First-principles data

Mg3Au (space group P63/mmc)
functional: DFT-PBEsol
ΔHf: -0.40 eV/atom

triclinic Sn2GeSiO8 (space group P-1)
functional: WC
ΔHf: -1.92 eV/atom

CoNiPtSi6 (space group Imm2)
functional: DFT-PBE
remark: doubtful: it includes the strain energy of another functional's geometry
ΔHf: -0.43 eV/atom

monoclinic Sn8Se5S3 (space group Cm)
functional: DFT-r2SCAN
remark: doubtful: it includes the strain energy of another functional's geometry
ΔHf: -0.45 eV/atom